{"compound": "β-Si3N4(0001) covered with NH2 (6.0 nm⁻²) and NH (6.0 nm⁻²)", "system": "band of the bend of NH bonded to two Si (the lower in wavenumber of 2 such; one mode per cell) at the reacting site after the step N-H* + MoF6 → N-MoF5* + HF, in-plane cell area of 1.5 nm²", "method": "rev-vdW-DF2", "remark": "not checked against measurements; other bonds also changed, which the equation doesn't show; the product may have lower forms", "absolute IR intensity A per cell (E-field perpendicular to the surface) [km/mol]": 0.1}
{"compound": "reactant complex of the gas-phase reaction Hf(CH3O)3Cp + SiH(OSiH3)3 → HfH(CH3O)2Cp + Si(OCH3)(OSiH3)3", "system": "singlet; second reactant: a molecular model of a hydride; surface modeled: silica", "method": "r²SCAN-D4//ωB97X-D3(BJ)", "remark": "not checked against measurements", "enthalpy minus the summed enthalpies of the isolated reactants, all at 298 K [kJ/mol]": -55.8}
{"compound": "amorphous In-Ga oxide (In:Ga = 1:5)", "system": "Ga atom (neighbours O at 1.85, 1.86 and 1.97 Å; H at 1.52 Å; nearest metal Ga at 2.99 Å; 1.52 Å from the defect) at interstitial H (charge -1; as H on metal; nearest metals Ga at 1.5 Å, Ga at 2.6 Å, Ga at 2.7 Å, In at 2.8 Å and Ga at 3.1 Å)", "method": "LAK ΔSCF on r²SCAN geometries", "remark": "not checked against measurements; a learned potential made the glass; usually not the lowest form at this charge; includes a lasting rearrangement of the glass; without the cell's charged background, about 0.2 eV higher per unit of positive charge", "ΔE_B(Ga 2p) with respect to the pristine-film Ga average [eV]": -0.35}
{"compound": "cubic lanthanum oxide", "system": "S_O defect, μ_i = μ_i(pure element) for every species", "method": "r²SCAN with HSE06 band edges", "remark": "not checked against measurements", "defect formation energy with E_F halfway between the VBM and CBM [eV]": 3.02, "favoured charge state with the Fermi energy at the middle of the band gap [e]": 0.00}
{"compound": "non-crystalline Al2SiO5", "system": "reaction Al-O + NH3 → Al-NH2 + H-O of one molecule with one Al-O bond, for one representative 1.8 Å Al–O bond, attacked Al coordinated by 4 O, leaving O by 3 Al, at 123° and 127° to the breaking bond", "method": "PBE0-D3(BJ) on r²SCAN+rVV10 geometries", "remark": "the same calculation in r2SCAN+rVV10 missed its lab check on reaction energies; a learned potential made the glass; other bonds change too; the search is unsure in glasses with a metal; the attacked bond doesn't fully break", "ΔE_rxn (vs. free molecule + empty glass, negative = favourable) [eV]": 2.22}
{"compound": "Sn diffusion along the Σ3 (112)[1-10] symmetric tilt grain boundary in bcc Mo", "method": "DFT (PBEsol)", "remark": "the same calculation in r2SCAN missed its lab check", "E(substitutional Sn) − E(most stable Sn state there) [eV]": 0.00, "excess energy of the Sn_Mo–V_Mo defect complex over the most favorable Sn state there [eV]": 2.11}
{"compound": "decomposition of SiH3N(CH3)2* to N(CH3)2* + SiH3* on Si-terminated NbSi2(10-12) with an overlayer of 13.7 Si atoms nm⁻²", "system": "in-plane cell area 1.53 nm²", "method": "RPBE//rev-vdW-DF2", "remark": "the layer has a lower arrangement that the search missed; the surface itself rearranges", "E_a,app (from the gas-phase reactant) [eV]": 0.59}
{"compound": "orthorhombic Si2CN4 (silicon carbodiimide nitride)", "space_group": "Aea2", "system": "Nb_Si defect", "method": "DFT (r2SCAN)", "remark": "the spin is unsure", "number of singly occupied orbitals in the +1 charge state": 0.0, "number of singly occupied orbitals in the 0 charge state": 1, "number of singly occupied orbitals in the -1 charge state": 2, "number of singly occupied orbitals in the -2 charge state": 1, "Nb site-projected magnetic moment inside the PAW augmentation sphere, defect charge 0 [Bohr magnetons]": 0.72, "Nb site-projected magnetic moment inside the PAW augmentation sphere, defect charge -1 [Bohr magnetons]": 1.41}
{"compound": "diamond cubic Si", "space_group": "Fd-3m", "system": "S on Si's site next to interstitial N, charge 0, Cs symmetry, atom: the defect's S, with 3 Si as neighbours", "method": "DFT (r2SCAN)", "remark": "a nearby empty level may soften the modes too much; may depend on the cell's size and k-points", "maximum eigenvalue of the atom's 3×3 on-site Hessian block (all other atoms frozen) [eV/Å²]": 8.26, "intermediate principal value of the onsite force-constant tensor Φ_ii (all other atoms clamped) [eV/Å²]": 7.06, "on-site force constant along the softest direction (all other atoms fixed) [eV/Å²]": 4.27}
{"compound": "beta-Ga2O3", "space_group": "C2/m", "system": "Be on Ga's site next to Fe on Ga's site, in its lowest form at each charge", "method": "DD-r²SCAN", "remark": "not checked against measurements", "relaxation volume of the defect with charge +1, electron chemical potential at the VBM [Å^3]": -8.2, "relaxation volume in charge state +1 with the Fermi level at the conduction band minimum [Å^3]": -1.0}
{"compound": "gaseous CoH3(PF3)3", "method": "ωB97X-D3(BJ)", "total dipole moment [D]": 0.30}
{"compound": "cubic BN (boron nitride)", "space_group": "F-43m", "system": "interstitial Co (Co_i) diffusion, path: the lowest for long-range travel, charge +1", "method": "DFT (r2SCAN)", "remark": "a rival form or path lies close; it may have changed its form; not checked against measurements", "diffusion barrier with -2% equibiaxial strain applied in the (001) plane (most favourable orientation) [eV]": 1.568}
{"compound": "tetragonal SrTiO3(001) (TiO2 termination), clean at the outset, carrying 9.9 adsorbed HCl per nm²", "system": "reaction HCl(g) → HCl(surface, split or whole), surface area of 1.21 nm² per cell", "method": "rev-vdW-DF2//r²SCAN+rVV10", "remark": "not checked against measurements; a rebuilt layer, which a real surface needn't reach", "avg. reaction energy, zero to current coverage [eV]": -1.13, "avg. reaction energy, initial coverage 7.4 nm⁻², final coverage as stated [eV]": -0.45}
{"compound": "elementary step MoBr4* → MoBr3* + Br* on Si-terminated MoSi2(10-11) (hexagonal phase)", "method": "rev-vdW-DF2", "remark": "this method puts whole depositions too far uphill; the surface itself rearranges", "ΔE_rxn (species adsorbed separately) [eV]": -0.54}
{"compound": "N2H4* decomposition to NH2NH* + H* over Ir(211) in the presence of coadsorbed ethylcyclopentadienyl (EtCp) at 1.6 nm⁻²", "system": "in-plane cell area 1.82 nm²", "method": "r²SCAN+rVV10//rev-vdW-DF2", "remark": "the same calculation in rev-vdW-DF2 missed its lab check on clean surfaces' barriers; any barrier to entering the layer is left out", "E_a,app (from the gas-phase reactant) [eV]": -1.28}
{"compound": "Ni at the [1-210](20-21) STGB in hcp Ru (tilt axis [1-210], boundary plane (20-21))", "system": "0.72 nm² per solute atom", "method": "DFT (r2SCAN)", "remark": "not checked against measurements; the host has moments that may be an artifact", "E_seg^FS (substitutional site in bulk Ru → most stable site on either fracture surface, negative = bound) [eV]": -0.75}
{"compound": "amorphous In-Ga-Zn oxide (In:Ga:Zn = 1:1:4)", "system": "In atom (neighbours O at 2.17, 2.19, 2.22, 2.22, 2.35 and 2.54 Å; H at 2.13 Å; nearest metal Zn at 3.09 Å; 2.12 Å from the defect) at an O vacancy with one H 2.3 Å away (charge 0; as H on metal; the missing O was bonded to 1 In and 3 Zn; the metals nearest to the vacant site are Zn at 1.7 Å, Zn at 1.8 Å, Zn at 1.8 Å, In at 2.3 Å and Ga at 3.6 Å)", "method": "DFT (r2SCAN)", "remark": "a learned potential made the glass; it may ionize in a larger cell; this form is never the stable one in HSE06", "s-orbital spin population in the atom's PAW sphere [electrons]": 0.004, "p-orbital spin population in the atom's PAW sphere [electrons]": 0.007, "on-site d spin population (PAW sphere) [electrons]": 0.004}
{"compound": "non-crystalline In-Ga oxide of metal composition In:Ga = 1:1", "system": "O atom (bonded to 2 In and 2 Ga; 2.65 Å from the defect) at an O vacancy (charge 0; the missing O was bonded to 3 In and 1 Ga; nearest metals Ga at 1.5 Å, In at 2.0 Å, In at 2.4 Å, In at 2.5 Å and Ga at 3.5 Å)", "method": "HSE06 on r²SCAN geometries", "remark": "such values missed their lab check; a learned potential made the glass", "C_Q(¹⁷O) [MHz]": 4.51}
{"compound": "plasma-free ALD of W metal on W(110) by successive pulses of WCl5, NH3 and H2", "system": "doses: 10 Pa for 2 s then 100 Pa for 10 s then 100 Pa for 10 s, with 5 s purges", "method": "a mean-field microkinetic model on RPBE//rev-vdW-DF2 (worse than guessing on published processes)", "remark": "this model missed its lab check; depends on steps whose barriers are unknown; saturation is unsure, as dense layers rebuild the surface", "lower limit of the ALD temperature window (scanned from 50 to 400 °C) [°C]": 350, "upper edge of the ALD window within the scanned range of 50 to 400 °C [°C]": 375}
{"compound": "4H-silicon carbide", "system": "nearest-neighbor Vac_Si–Al_Si pair, hk configuration on the Si sublattice, M = 1 μB (q = 0) and 2 μB (q = -1), metastable geometry in the 0 charge state", "method": "DFT (r2SCAN)", "remark": "the same atoms are lower as another defect; may be a broken-symmetry spin state; the spin is unsure; the pair isn't bound at some charges; such barriers missed their lab check, and real ones can be far lower", "classical hole capture barrier at charge -1 from the configuration coordinate diagram [eV]": 0.06, "Marcus barrier height for hole trapping at the defect with charge -1 [eV]": 0.03}
{"compound": "monoclinic zirconia", "space_group": "P2_1/c", "system": "Ga_Zr defect, charge 0, spin 1/2, about C1 symmetry, nucleus: Zr with 7 O at 2.05 to 2.29 Å, 2.29 Å from the atom with the most spin", "method": "DD-PBE0 on HSE06 geometries", "remark": "a lower, rearranged state exists; the isotropic part lacks core polarization", "anisotropic component (A∥ − A_iso)/2 of the ⁹¹Zr hyperfine tensor [MHz]": 0.55}
{"compound": "unpassivated TiN(100) surface", "system": "reaction ZnEt* → Zn* + Et* (further dissociation; following ZnEt2 → ZnEt* + Et*; the grafted Zn is bonded to one N of the surface), A = 1.16 nm² per surface cell", "method": "RPBE//r²SCAN+rVV10", "remark": "not checked against measurements", "forward activation energy, maximum minimum-to-transition-state rise [eV]": 0.25, "reverse activation barrier E_a(rev) [eV]": 0.26}
{"compound": "rutile SnO2", "space_group": "P42/mnm", "system": "Ga on Sn's site next to interstitial H, charge 0, Cs symmetry, local vibrational mode: the 2nd highest of 4, a bend or wag of H across its bond to O", "method": "DFT (r2SCAN)", "proportion of the vibrational mode's kinetic energy localised on the hydrogen of the defect": 0.96, "polar angle θ of the displacement relative to c (defect H) [deg]": 90}
{"compound": "hexagonal AlN (aluminum nitride)", "space_group": "P6_3mc", "system": "Mg_i at the mixed-type threading dislocation (b = a+c), 1/3⟨11-23⟩(1-100) slip system, dislocation line along [0001], lowest-energy core configuration found, 1 defect per 10.0 Å of dislocation length", "method": "DFT (r2SCAN)", "remark": "this method missed its lab check in Si; the core shifts or is rebuilt, so it depends on the defects' spacing; may not be converged with the cell's size", "dislocation binding energy with the Fermi level at the middle of the band gap, positive if attractive, defect charge +2 in the bulk and 0 at the dislocation core [eV]": 5.83, "binding energy to the dislocation in charge state +2 (positive = attractive) [eV]": 3.71, "binding energy to the dislocation in charge state +1 (positive = attractive) [eV]": 6.83, "binding energy to the dislocation in charge state 0 (positive = attractive) [eV]": 9.19, "binding energy to the dislocation in charge state -1 (positive = attractive) [eV]": 10.55}
{"compound": "clean anatase TiO2(101) surface", "system": "N atom (bonded to 2 N, and to Ti of the surface) of intact adsorbed benzotriazole, adsorption density 0.86 nm⁻²", "method": "r²SCAN ΔSCF on r²SCAN+rVV10 geometries", "remark": "not checked against measurements", "core-level N 1s binding-energy shift (relative to N bonded to 2 N in gaseous benzotriazole) [eV]": 0.04, "initial-state part of the N 1s shift (relative to N bonded to 2 N in gaseous benzotriazole) [eV]": 1.41, "final-state (screening) part of the N 1s shift (relative to N bonded to 2 N in gaseous benzotriazole) [eV]": -1.37}
{"compound": "(111) surface of nickel carrying 1.2 Br per nm² on the terrace", "system": "etch step *NiBr + *Br → NiBr2(g) (the Ni is an adatom, and takes Br from the terrace), surface area of 0.83 nm² per cell", "method": "r²SCAN+rVV10", "zero-point-energy contribution to the activation barrier [eV]": -0.01}
{"compound": "clean Ta(110)", "system": "C atom (in C5H12AlO; bonded to 3 H and C) of reacted AlMe2(OiPr) (split into C5H12AlO (on Ta) and H (on Ta)), adsorption density 0.81 nm⁻²", "method": "PBEsol ΔSCF on r²SCAN+rVV10 geometries", "remark": "its lab check passed, but had no case like this; other products may be lower", "binding energy of the C 1s photoemission line (zero at the Fermi level, calibrated using one measured line) [eV]": 285.19}
{"compound": "Si2H6 adsorbed on Si-terminated IrSi(011) (axes b < a < c) precovered with 4.4 PF3 per nm²", "system": "in-plane cell area 1.57 nm²", "method": "rev-vdW-DF2", "remark": "this method missed its lab check on clean surfaces; an adsorbed state may be short-lived; it may split as it lands; it binds differently on the clean surface", "change in adsorbate binding energy from the clean surface (positive = weakened, negative = strengthened) [eV]": 0.12}
{"compound": "sapphire (alumina)", "system": "Li_Al defect, spin-polarized, total moment 1 μB at charge state -1 and 0 μB at charge state -2", "method": "DFT (r2SCAN)", "remark": "less sure for a partly filled level", "generalized coordinate change ΔQ, charge states -1/-2 [amu^½ Å]": 0.59, "largest shift in atomic position between the relaxed -1 and -2 charge states [angstrom]": 0.05}
{"compound": "abstraction reaction IrCl(CO)3 + SiCl3 → Ir(CO)3 + SiCl4 in the gas phase", "method": "r²SCAN-D4//ωB97X-D3(BJ)", "remark": "the same calculation in ωB97M-V missed its lab check on transition metals' reaction enthalpies; strong spin-orbit coupling is left out", "ΔH_r(T = 298 K) [kJ/mol]": -66.0}
{"compound": "hydroxylated monoclinic HfO2(-111), with 2.3 terminal OH and 2.3 bridging OH per nm²", "system": "band of the symmetric C-H stretch of CH3 bonded to C (2 modes per cell) at the reacting site after the step O-H* + GaEt3 → O-GaEt2* + C2H6, 1.3 nm² cell", "method": "r²SCAN+rVV10", "remark": "not checked against measurements; the product may have lower forms", "absolute IR intensity A per cell (E-field perpendicular to the surface) [km/mol]": 27}
{"compound": "Al(N(CH3)2)3Cl adsorbed on Al-terminated D0₂₃-ZrAl3(110)", "method": "optB88-vdW//rev-vdW-DF2", "remark": "the same calculation in rev-vdW-DF2 missed its lab check", "formation energy relative to Al(s), CH4(g), NH3(g), HCl(g) and H2(g) [eV]": 0.13}